With PBEsol, we obtain for InGa3P2As2 (space group Cm, #8) (remark: without LO-TO splitting) a highest phonon wavenumber at q = 0 (without LO–TO splitting) of 354 1/cm.